Calculated properties

Ti4SiB in P4/mcc by DFT (r2SCAN) -> CIE L* 76, a* (CIELAB colour) -2, CIELAB yellow-blue coordinate b* 1, C*ab 2
lanthanum titanium palladium germanide La2TiPd3Ge4 in P-4m2 by DFT (r2SCAN) -> CIE L* 77, a* (CIELAB colour) 1, CIELAB yellow-blue coordinate b* 5, C*ab 5
intermetallic Ca2Zn4InAl3 in P-4m2 by DFT (r2SCAN) -> CIE L* 80, a* (CIELAB colour) -3, CIELAB yellow-blue coordinate b* 1, C*ab 3
intermetallic Ag7Au3Al in P3m1 by DFT (r2SCAN) -> CIE L* 92, a* (CIELAB colour) -2, CIELAB yellow-blue coordinate b* 13, C*ab 13